{"formula": "orthorhombic ordered MgGe0.5Si0.5N2", "sg": "Pmn21", "xc": "PET-OMAD-S (machine-learned potential)", "remark": "without LO-TO splitting", "highest zone-center phonon [cm-1]": 847}
{"formula": "hexagonal In3 La3 Ni1 Pt2", "sg": "P-62m", "xc": "PET-OMat-S (machine-learned potential)", "remark": "without LO-TO splitting", "highest zone-center phonon [cm-1]": 167}
{"formula": "monoclinic K1 O3 Ru1", "sg": "P21/c", "xc": "MACE-MPA-0 (machine-learned potential)", "remark": "without LO-TO splitting", "highest zone-center phonon [cm-1]": 772}
{"formula": "Ba2MgF6", "sg": "I4/mmm", "xc": "PBEsol", "remark": "without LO-TO splitting", "highest zone-center phonon [cm-1]": 534}
{"formula": "Ni2GaSi", "sg": "P4/mmm", "xc": "MACE-MPA-0 (machine-learned potential)", "remark": "without LO-TO splitting", "highest zone-center phonon [cm-1]": 330}
{"formula": "orthorhombic Co1 Hf6 Pd2", "sg": "Amm2", "xc": "PBEsol", "remark": "without LO-TO splitting", "highest zone-center phonon [cm-1]": 233}
{"formula": "orthorhombic Bi2 Rh2 Y1", "sg": "Pmmn", "xc": "PET-MAD-S 1.6 (machine-learned potential)", "remark": "without LO-TO splitting", "highest zone-center phonon [cm-1]": 168}
{"formula": "trigonal C2 Ga2 Nb3 V1", "sg": "P3m1", "xc": "PBEsol", "remark": "without LO-TO splitting", "highest zone-center phonon [cm-1]": 670}
{"formula": "tetragonal Ge2 Mn1 Ni1 Sr1", "sg": "I-4m2", "xc": "PBEsol", "remark": "without LO-TO splitting", "highest zone-center phonon [cm-1]": 281}
{"formula": "orthorhombic Al1 O5 Ti2", "sg": "Cmcm", "xc": "SevenNet-0 (machine-learned potential)", "remark": "without LO-TO splitting", "highest zone-center phonon [cm-1]": 749}
{"formula": "TiSbSe4", "sg": "C2/m", "xc": "LDA", "remark": "without LO-TO splitting", "highest zone-center phonon [cm-1]": 277}
{"formula": "tetragonal As2 Ni1 Sr1 Ti1", "sg": "I-4m2", "xc": "SevenNet-0 (machine-learned potential)", "remark": "without LO-TO splitting", "highest zone-center phonon [cm-1]": 281}
{"formula": "monoclinic Cs1 Mg1 Na1 O2", "sg": "C2/c", "xc": "MACE-MPA-0 (machine-learned potential)", "remark": "without LO-TO splitting", "highest zone-center phonon [cm-1]": 496}
{"formula": "monoclinic ordered Zr0.5Ti0.5Sb", "sg": "P21", "xc": "PET-OMat-S (machine-learned potential)", "remark": "without LO-TO splitting", "highest zone-center phonon [cm-1]": 224}
{"formula": "trigonal Br6 Cs1 Ge1 Sc1", "sg": "P312", "xc": "PBEsol", "remark": "without LO-TO splitting", "highest zone-center phonon [cm-1]": 254}
{"formula": "monoclinic Al1 C4 Ti1 V2", "sg": "C2/m", "xc": "MACE-MPA-0 (machine-learned potential)", "remark": "without LO-TO splitting", "highest zone-center phonon [cm-1]": 688}
{"formula": "CuAl2Se4", "sg": "I-42m", "xc": "PBEsol", "remark": "without LO-TO splitting", "highest zone-center phonon [cm-1]": 393}
{"formula": "tetragonal Fe1 O1 Pd1 Te1", "sg": "P4/nmm", "xc": "PBEsol", "remark": "without LO-TO splitting", "highest zone-center phonon [cm-1]": 557}
{"formula": "Y5InSe4", "sg": "I4/m", "xc": "PET-OMat-S (machine-learned potential)", "remark": "without LO-TO splitting", "highest zone-center phonon [cm-1]": 203}
{"formula": "rhombohedral F6 Mn1 Sr1", "sg": "R-3m", "xc": "PBEsol+U", "remark": "without LO-TO splitting", "highest zone-center phonon [cm-1]": 603}
{"formula": "tetragonal Cu1 Pd8", "sg": "I4/mmm", "xc": "EAM (force field)", "remark": "without LO-TO splitting", "highest zone-center phonon [cm-1]": 192}
{"formula": "tetragonal Ga1 Hf2 Zn2", "sg": "P4/mbm", "xc": "SevenNet-l3i5 (machine-learned potential)", "remark": "without LO-TO splitting", "highest zone-center phonon [cm-1]": 276}
{"formula": "trigonal I2 La2 Sn1", "sg": "P-3m1", "xc": "PET-OMat-S+D3(BJ) (machine-learned potential)", "remark": "without LO-TO splitting", "highest zone-center phonon [cm-1]": 150}
{"formula": "monoclinic Ag1 Ca2 Ga1 N1", "sg": "P21/m", "xc": "PBEsol", "remark": "without LO-TO splitting", "highest zone-center phonon [cm-1]": 554}